{"formula": "ZnIn2Bi", "sg": "P4/mmm, no. 123", "xc": "r2SCAN+rVV10", "hyperbolic bandwidth [eV]": 0.00, "average interband ε₂ between 800 and 2500 nm": 79}
{"formula": "YThPd6", "sg": "P4/mmm, no. 123", "xc": "r²SCAN", "hyperbolic bandwidth [eV]": 0.00, "average interband ε₂ between 800 and 2500 nm": 2.6}
{"formula": "YPt2ZnGa2", "sg": "P-3m1", "xc": "r²SCAN", "hyperbolic bandwidth [eV]": 0.00, "average interband ε₂ between 800 and 2500 nm": 31}
{"formula": "YMg14Al", "sg": "Amm2, no. 38", "xc": "r²SCAN", "hyperbolic bandwidth [eV]": 0.00, "average interband ε₂ between 800 and 2500 nm": 82}
{"formula": "WPd6Cu", "sg": "P4/mmm", "xc": "r²SCAN", "hyperbolic bandwidth [eV]": 0.00, "average interband ε₂ between 800 and 2500 nm": 51}
{"formula": "Sr2Au3InAl4", "sg": "P-4m2, no. 115", "xc": "r²SCAN", "hyperbolic bandwidth [eV]": 0.00, "average interband ε₂ between 800 and 2500 nm": 29}
{"formula": "Mg4Au2In", "sg": "R-3m", "xc": "r²SCAN", "hyperbolic bandwidth [eV]": 0.00, "average interband ε₂ between 800 and 2500 nm": 44}
{"formula": "tetrataenite (FeNi)", "xc": "r²SCAN", "hyperbolic bandwidth [eV]": 0.00, "average interband ε₂ between 800 and 2500 nm": 10}
{"formula": "La2Pd3AuGa4", "sg": "P-4m2, no. 115", "xc": "r²SCAN", "hyperbolic bandwidth [eV]": 0.00, "average interband ε₂ between 800 and 2500 nm": 40}
{"formula": "Sc4MgCu2Ag", "sg": "R-3m, no. 166", "xc": "r²SCAN", "hyperbolic bandwidth [eV]": 0.00, "average interband ε₂ between 800 and 2500 nm": 24}
{"formula": "Nb2WRh", "sg": "P4/mmm, no. 123", "xc": "r²SCAN", "hyperbolic bandwidth [eV]": 0.00, "average interband ε₂ between 800 and 2500 nm": 49}
{"formula": "Nb2AuSn", "sg": "P4/mmm, no. 123", "xc": "r²SCAN", "hyperbolic bandwidth [eV]": 0.00, "average interband ε₂ between 800 and 2500 nm": 35}